First-principles data

Formula & Symmetry & System & Method & Remark & Surface energy [J/m²] \\
\hline
La3Ga4Ge4 & P2/m & (10-4) surface & r2SCAN+rVV10 & - & 1.03 \\
Mg3ZnTe4 & P-43m & (331) surface & r2SCAN+rVV10 & - & 0.55 \\
pyrite platinum pernitride & - & (201) surface & r2SCAN+rVV10 & perhaps lowered by a distortion & 2.52 \\
VCuAl2 & P4/mmm & (110) surface & r²SCAN & - & 2.01 \\
alpha-cesium molybdate & - & (013) surface & r²SCAN & - & 0.23 \\
Sc3CrO6 & R-3 & (21-34) surface & r2SCAN+U & - & 1.52 \\
PdCd8In15Ge8As32 & I-4 & (101) surface & r2SCAN+rVV10 & - & 0.82 \\
LiBiGe3Te5 & R3m & (0001) surface & r2SCAN+rVV10 & may be polar & 0.56 \\